Calculated properties

| Formula | System | Method | Remark | Result |
|---|---|---|---|---|
| the aqueous cleavage of the Si-Ge bond of Si(SiH3)2(OH)-GeH3 (a cluster model of SiGe) by F⁻ | 3 further explicit waters, etchant at 1 mol/L, associative path | ωB97M-V/C-PCM//B3LYP-D4 | this method missed its lab check | Gibbs energy of the reactant complex relative to the separated reactants (25 °C) 17.9 kJ/mol; Gibbs energy of the first transition state relative to the separated reactants (Si-F forms, 25 °C) 37.7 kJ/mol; Gibbs energy of the first intermediate relative to the separated reactants (adduct, 25 °C) 18.2 kJ/mol; Gibbs energy of the second intermediate relative to the separated reactants (with the bond broken and a new group on the center, 25 °C) 17.5 kJ/mol; Gibbs energy of the third transition state relative to the separated reactants (H transfer, 25 °C) 35.2 kJ/mol; Gibbs energy of the product complex relative to the separated reactants (25 °C) -40.7 kJ/mol |
| β-Si3N4(0001) with 6.0 F and 6.0 NH per nm², after replacing 2.7 N per nm² by 3 F each | removal of one surface atom as SiF4(g), 1.50 nm² cell | RPBE//r2SCAN+rVV10 | not checked against measurements; a rebuilt layer, which a real surface needn't reach; an upper bound; this coverage is unstable against its neighbours, or a lower structure was missed | removal energy (at the easiest site found, with any ligands taken from the surface) 1.78 eV |
| prereaction complex for the ligand exchange Co(CH2CHCH2)(CO)3(g) + Zn(C2H5)2(g) → Co(C2H5)(CO)3(g) + Zn(CH2CHCH2)(C2H5)(g) | spin-zero state | ωB97X-D3(BJ) | - | Co-C distance (bond that the reaction breaks) 2.05 Å; Co-C Mayer bond order (bond that the reaction breaks) 0.88; Zn-C distance (bond that the reaction breaks) 2.29 Å; Zn-C Mayer bond order (bond that the reaction breaks) 0.38; Co-C distance (bond that the reaction forms) 2.11 Å; Co-C Mayer bond order (bond that the reaction forms) 0.62 |
| amorphous TiO2 with 4.1 OH per nm² | reaction Ru(tmm)(CO)3 → Ru(tmm)(CO)2* + CO (Ru(tmm)(CO)3 = tricarbonyl(trimethylenemethane)ruthenium) at a full inhibitor layer of trimethoxy(propyl)silane (bound by Si(nPr)(OMe)3 + H* → SiC5H13O2* + CH4O; 2.0 per nm²), 1.46 nm² cell, gas at 10 Pa | transition-state theory on rev-vdW-DF2//r2SCAN+rVV10 | not checked against measurements; one patch of a glass that a learned potential made; with estimated vibrations | log10 of the rate constant of the reaction from the adsorbed state in s⁻¹ (250 °C) -5.5 |
| L11 PtCu | geometry optimized at the r²SCAN level | r2SCAN + Boltzmann transport with a constant relaxation time | this method missed its lab check on Hall coefficients for a constant mean free path; the mean Hall coefficient's sign depends on the scattering that is assumed; so anisotropic that a polycrystal's value can lie far from the mean | ordinary weak-field Hall coefficient at 295 K (negative if electron-like) (field along a) -0.019 ×10⁻¹⁰ m³/C; ordinary weak-field Hall coefficient at 295 K (negative if electron-like) (field along c) 1.32 ×10⁻¹⁰ m³/C; ordinary weak-field Hall coefficient at 295 K (negative if electron-like) (averaged over directions) 0.429 ×10⁻¹⁰ m³/C |
| TiN(001)/m-HfO2(010)/TiN(001) stack with 3.7 extra O atoms per nm² | O atom (bonded to 1 Ti at 1.77 Å and 1 Hf at 1.93 Å with an angle of 145°; 2.9 Å from the defect's centre; 1.8 Å into the monoclinic HfO2(010) from the electrode's outer plane) at Al on Hf's site (3.3 Å into the monoclinic HfO2(010) from the electrode's outer plane) in a stack | r2SCAN ΔSCF | atoms' shifts narrowly missed their lab check; one small model of the interface; the oxide's binding energies are probably too high | core-level O 1s binding energy (from the Fermi level, calibrated to one measured line) 529.70 eV |
| bare Au(111) | ordered monolayer of the alkyne C20H38 (R-C≡CH → RCC* + ½ H2, R = octadecyl), 4.58 molecules per nm², 1 per cell | rev-vdW-DF2 | this kind of calculation missed its lab check; such changes were mostly too negative; without the herringbone reconstruction | change in work function on coating -2.19 eV |
| the gas-phase reaction WCl5 + SiF(OSiH3)3 → WCl4F + SiCl(OSiH3)3 | second reactant: a molecular model of a fluoride; surface modeled: silica | ωB97X-D3(BJ) | - | W-F distance (new bond in the first product) 1.82 Å; W-F Mayer bond order (new bond in the first product) 1.09; Hirshfeld charge on the W in the first product 0.61 e; Si-Cl distance (new bond in the second product) 2.06 Å; Si-Cl Mayer bond order (new bond in the second product) 1.12; Hirshfeld charge on the Si at the reaction site in the second product 0.57 e |